Zn segregated at the Σ9 (221)[1-10] symmetric tilt grain boundary in fcc Cu, Cu-site substitution, d = 0.5 Å from the GB plane, GB area per solute 0.77 nm² | r²SCAN (remark: this method missed its lab check) | segregation energy from substitutional solution in bulk copper (negative when the solute is bound): -0.04 eV